According to DFT-LDA, 2H-VS2 (P63/mmc) (+3.6% shear strain between [1-100] and [0001]) has a magnetic moment of 0.01 μB per atom.